| crystal | symmetry | functional | E_f [eV/atom] |
|---|---|---|---|
| Cl4H3K | R-3c, #167 | DFT-r2SCAN | -1.0 |